Simulation summary

PBEsol+U gives Bi2FeAlO6 [R3] (remark: not the ground state) a largest local magnetic moment (spin contribution) of 4.146 μB.